First-principles data

We ran PET-OMat-S+D3(BJ) (machine-learned potential) on AlB5P6 (space group No. 38) and found that its heat of formation is 0.2 eV atom⁻¹.